Task: estimate the HSE06@PBE result for a 2D sheet of HfSSe (biaxial in-plane strain ε = +0.8%).
Answer: calculated band gap 1.68 eV

Q: What does r2SCAN give for AgI (F-43m) (+3% biaxial strain in the (001) plane)?
A: The calculated minimum vertical band gap is 1.752 eV.
In the lab, unstrained AgI (zincblende, F-43m) shows a band gap of 2.8 eV.

Q: What does PBE give for hexagonal In3V3N8 (P-6, no. 174)?
A: The volume is 15.3 Å³ per atom.

Task: estimate the PBEsol result for orthorhombic Ga2AlP3 (Imm2, no. 44).
Answer: static dielectric constant 11.9